Crystal & Space group & Method & Remark & Energy of mixing from BaTiO3 and SrTiO3 in the R3m structure [meV/atom] \\
\hline
rhombohedral Ba1 O6 Sr1 Ti2 & R3m & PET-OMAD-S (machine-learned potential) & doubtful: the cell and its end members may not have kept one structure & 7.564 \\